Simulation summary

1. wurtzite CdS in P63mc, interstitial O: HSE06 (remark: a lower state may be missing; this method missed its lab check) max. stable charge state q 1 e, minimum stable charge state 0.00 e
2. polar orthorhombic (space group No. 29, Pca2_1) Hf₀.₅Zr₀.₅O₂ containing Nb on 12.5% of cation sites and compensating cation-site vacancies on 3.12% of cation sites, stress-free boundary conditions, one quasirandom Zr₁₄Hf₁₃Nb₄O₆₄ simulation cell, whole-cell polarization switching that swaps polar and spacer layers: HSE06 on r2SCAN+rVV10 geometries (remark: the band's highest image may be no saddle) computed energy gap (at the transition state) 4.5 eV
3. elementary reaction Ti(CH₃CH(CH₂)CH₃)Cl₃* → TiCl₃* + CH₃CH(CH₂)CH₃* on the Al termination of Al₃Ti(110): harmonic transition-state theory on r2SCAN+rVV10//rev-vdW-DF2 (remark: the same calculation in rev-vdW-DF2 missed its lab check on barriers; may include the slab's own magnetism) log10 of the reverse rate constant in s⁻¹ at 300 °C, per site at unit coverages 10.3
4. H-terminated Ge(100)-(2×1) (one H per dimer atom), etch step (*Ge)GeF3 + HF(g) → *GeH + GeF4(g) (HF breaking the last Ge-Ge back bond; once the site has reacted with 2 HF), periodic slab with a lateral area of 1.28 nm²: r2SCAN+rVV10 (remark: this method missed its lab check on barriers; a lower path may exist; may include the relief of strain in an etched pit) E_a,rev (from adsorbed products) 1.19 eV